crystal  symmetry  theory  result
Fe5AlSi4  C2/m  DFT-r2SCAN  bulk modulus 265 GPa
Sr9Cu2Zn4O14  C2/m  DFT-HSE06  formation energy -2.21 eV/atom